Computed values

According to r²SCAN, 2H-SiC (started as wurtzite) (remark: doubtful: it includes the strain energy of another functional's geometry) has an energy difference ΔE with respect to the P3m1 phase of 3.72 meV per atom.